Computed values

Crystal & Symmetry & Case & Method & Average outward displacement of the defect's nearest neighbors [Å] & Largest host-atom relaxation distance [Å] \\
\hline
NiAsS & P213 & neutral Ni-on-As antisite, 24-atom cell & r2SCAN & 0.031 & 0.057 \\